With revTPSS, we obtain for tetragonal Ga1 Ge1 Mn6 (P4/mmm) a formation energy of -0.2 eV per atom.
With r2SCAN meta-GGA, we obtain for monoclinic O5 Ti3 V1 (Cm) a formation energy of -2.8 eV per atom.
Calculations on Zn2Sc2O5 (P21/c) with r2SCAN meta-GGA yield a formation energy of -2.8 eV per atom.
With r2SCAN+rVV10, we obtain for monoclinic Al1 O7 Ta1 W1 (P2$_{1}$/c) a formation energy of -2.9 eV per atom.
Calculations on orthorhombic Ca2 O4 Ta1 (Pnnm) (without spin polarization) with r2SCAN meta-GGA yield a formation energy of -3.1 eV per atom.
With r2SCAN meta-GGA, we obtain for tetragonal O1 Si1 (I4/mcm) a formation energy of -1.9 eV per atom. Measurements on O1 Si1 (amorphous) find a formation enthalpy of -445.6 kJ/mol (298 K).
With r2SCAN meta-GGA, we obtain for hexagonal Cu1 Ni1 P1 (P-62m) a formation energy of -0.2 eV per atom.
With r2SCAN meta-GGA, we obtain for hexagonal Si3 W4 (P6/mmm) a formation energy of 0.2 eV per atom.
With r2SCAN+rVV10, we obtain for monoclinic Cu2 P2 Pt1 (Pc) a formation energy of -0.4 eV per atom.
Calculations on hexagonal Fe4 Mo1 Ta1 (P6$_{3}$mc) with r2SCAN meta-GGA yield a formation energy of 0.0 eV per atom.
Calculations on monoclinic Ca2 Cu1 O14 Os4 Y1 (C2) with r2SCAN+U yield a formation energy of -1.9 eV per atom.
With r2SCAN meta-GGA, we obtain for monoclinic Ge1 Ta1 W2 (C2/m) a formation energy of -0.1 eV per atom.
With r2SCAN meta-GGA, we obtain for cubic Hf1 La2 O4 (Fd-3m) a formation energy of -3.2 eV per atom.
With r2SCAN+rVV10, we obtain for rhombohedral Ge1 In2 Se2 (R3m) a formation energy of -0.4 eV per atom.
With r2SCAN meta-GGA, we obtain for Mg3RuO5 (Pmn21) a formation energy of -2.3 eV per atom.
With r2SCAN meta-GGA, we obtain for hexagonal Mo1 N2 Zr1 (P6$_{3}$/mmc) a formation energy of -1.0 eV per atom.